First-principles data

Within r2SCAN+SOC, Tl substituting for Al in Sr3Al2Ge4 (C2/m) (1 in 6) (remark: doubtful: it includes the strain energy of another functional's geometry) is found to have a substitutional energy of 0.9 eV.
Within PBEsol, P substituting for Te (site 5 of 5) in trigonal Cd4 Hg2 Se1 Te5 (P3m1, trigonal) (substitution level 1/15) is found to have a substitutional energy of 1.0 eV.
Pd substituting for Au in CaAu4Cd2 (I4/mmm) (1 in 16) was studied in HSE06 (remark: doubtful: it includes the strain energy of another functional's geometry), where its substitutional energy equals -0.4 eV.
Within r2SCAN+rVV10, Sb substituting for Se (site 6 of 6) in TiMo2Se6 (P3m1) (1 in 24) is found to have a substitutional energy of 2.0 eV.
Within r2SCAN, Cd substituting for In in rhombohedral Ca3 In1 Pt8 (R3m, rhombohedral) (substitution level 1/4) is found to have a substitutional energy of 0.1 eV.
Within r2SCAN, Mo substituting for Hf (site 3 of 5) in trigonal C3 Hf5 N3 Zr1 (P3m1, trigonal) (substitution level 1/15) is found to have a substitutional energy of 2.3 eV.
Bi substituting for Zr in rhombohedral N8 Y5 Zr3 (R-3m, rhombohedral) (substitution level 1/6) was studied in PET-OMat-S (machine-learned potential), where its substitutional energy equals 6.0 eV.
Sn substituting for Bi (6-fold site) in pilsenite (Bi4Te3) (substitution level 1/16) was studied in PBEsol, where its substitutional energy equals -0.1 eV.
Within r2SCAN+D3(BJ)-ATM, P substituting for Se in tetragonal Ag1 In5 S4 Se4 (P-42m, tetragonal) (substitution level 1/8) (remark: doubtful: it includes the strain energy of another functional's geometry) is found to have a substitutional energy of 1.7 eV.
Within SG4, Si substituting for Ga (4-fold site) in Ba2CuGa3Ge4 (C222) (1 in 9) (remark: doubtful: it includes the strain energy of another functional's geometry) is found to have a substitutional energy of 0.5 eV.
Hg substituting for In in tetragonal In1 Mg5 Pd1 (P4/mmm, tetragonal) (substitution level 1/4) was studied in optB86b-vdW (remark: doubtful: it includes the strain energy of another functional's geometry), where its substitutional energy equals -0.2 eV.
Within PET-OMAD-S (machine-learned potential), Sb substituting for Pt (site 2 of 3) in tetragonal Pt1 S1 (P42/m, tetragonal) (substitution level 1/16) is found to have a substitutional energy of 0.9 eV.
Pt substituting for Cu in tetragonal Al1 Cu2 Ti3 (P4/mmm, tetragonal) (substitution level 1/8) was studied in OFR2 (remark: doubtful: it includes the strain energy of another functional's geometry), where its substitutional energy equals -1.7 eV.
S substituting for O in rhombohedral B2 O6 Ra1 Sn1 (R-3, rhombohedral) (substitution level 1/18) was studied in HSE06, where its substitutional energy equals 3.5 eV.
As substituting for Si in hexagonal Cu3 Si2 Sr1 (P63/mmc, hexagonal) (substitution level 1/12) was studied in LDA (remark: doubtful: it includes the strain energy of another functional's geometry), where its substitutional energy equals -0.3 eV.
Within r2SCAN, Ni substituting for Cu (3-fold site) in triclinic Ba3 Cu4 Sb4 (P-1, triclinic) (substitution level 1/12) is found to have a substitutional energy of 0.1 eV.
Within MACE-MPA-0 (machine-learned potential), Cl substituting for Se in orthorhombic S1 Se1 Te1 Zn3 (Imm2, orthorhombic) (substitution level 1/5) is found to have a substitutional energy of 0.1 eV.
N substituting for S (site 2 of 2) in trigonal Pt3 S2 Se2 Te2 (P3m1, trigonal) (substitution level 1/8) was studied in r2SCAN+SOC (remark: doubtful: it includes the strain energy of another functional's geometry), where its substitutional energy equals 3.5 eV.
Sb substituting for S (site 2 of 4) in wurtz-kesterite Ag2ZnSiS4 (substitution level 1/16) was studied in PBEsol+D3(BJ) (remark: doubtful: it includes the strain energy of another functional's geometry), where its substitutional energy equals 2.9 eV.
Zn substituting for Au in cubic Au1 Pt1 Ti6 (Pm-3, cubic) (substitution level 1/4) was studied in optB88-vdW (remark: doubtful: it includes the strain energy of another functional's geometry), where its substitutional energy equals 0.8 eV.
Within r2SCAN, Ir substituting for Co (site 1 of 3) in hexagonal Co7 Rh1 (P-6m2, hexagonal) (substitution level 1/21) (remark: doubtful: it includes the strain energy of another functional's geometry) is found to have a substitutional energy of -0.1 eV.
Nb substituting for Ta (site 1 of 2) in TaIr3 (R-3m) (1 in 12) was studied in r2SCAN+SOC, where its substitutional energy equals 0.3 eV.
Within HSE06, Cl substituting for Te (site 1 of 3) in monoclinic Se1 Sr6 Te5 (C2/m, monoclinic) (substitution level 1/15) (remark: doubtful: it includes the strain energy of another functional's geometry) is found to have a substitutional energy of 0.4 eV.
Within MACE-MPA-0 (machine-learned potential), Fe substituting for Ni in tetragonal B1 Ni2 (I4/mcm, tetragonal) (substitution level 1/16) is found to have a substitutional energy of 0.2 eV.